Simulation summary

## ScSbSe2Te in #8
r2SCAN+D3(BJ) results
formation enthalpy: -0.99 eV/atom